Within MACE-MPA-0 (machine-learned potential), SrPbBiTaO6 (space group #8) (superlattice with 1/1 periodicity) is found to have a max. Γ phonon freq. (computed cell) of 768.4 cm⁻¹.